{"compound": "As2GaIn", "space_group": "R-3m", "method": "r²SCAN+SOC", "remark": "doubtful: it includes the strain energy of another functional's geometry", "E_form [eV atom⁻¹]": -0.09}
{"compound": "Cd2Hg2SeTe3", "space_group": "Pmm2", "method": "SevenNet-0 (machine-learned potential)", "cell volume per atom [Å^3/atom]": 35.1}